Computed values

With rev-vdW-DF2, we obtain for monoclinic HfSnS4 in C2/m a lowest zone-center optical phonon frequency (negative if imaginary) of 31.11 cm-1.